Calculated properties

According to revPBE, the (0 1 0) face of orthorhombic molybdenum hemicarbide (12.1 Å thick film) has an E_vac − EF of 3.6 eV. As measured, Mo2C (phase not stated) has a work function of 4.74 eV.
According to RPBE, an arsenic dopant on a sulfur site (As_S) in a sheet of tungsten(IV) sulfide (12.5% As substitution) has an E_vac − EF of 5.6 eV.
At the MS2 level, monoclinic IrRu (space group C2/m) (remark: doubtful: it includes the strain energy of another functional's geometry) shows an E_f of 0.0 eV atom⁻¹.
At the PET-OMat-S (machine-learned potential) level, the (0 1 0) face of monoclinic PdNi3Si4 (space group P2_1/m) (8.5 Å thick film) shows a surface energy σ of 1.5 J m⁻².
According to HSE06, a 2D form of rhombohedral GeSb2STe3 (space group R3m) (2-layer-thick film) (remark: doubtful) has a CBM depth below vacuum of 4.7 eV.
At the PBE+D3(BJ) level, CdI2-type hafnium(IV) sulfide shows an a-axis lattice constant of 3.607 angstrom, a c-axis lattice parameter of 5.767 angstrom, a mass per unit volume of 6.201 g cm⁻³, a mean distance to the closest neighbouring atom of 2.541 angstrom and a mean bond length at the S site for 3-fold coordination of 2.541 angstrom. In the lab, it shows a = 3.632 Å (CdI2 type) and a density of 6.03 g/cm³ (hexagonal, theoretical density).
At the PBE level, the (100) surface of TiTaAl4 (space group P2/m) (6.0 Å film) shows a density of states within about 0.2 eV of the Fermi energy of 0.559 states/eV per atom.
According to PBE+D3(BJ), a 2D form of trigonal PtPI (space group P3m1) (2-layer-thick film) (remark: doubtful) has a separation of the outermost nuclei along the surface normal of 8.423 angstrom.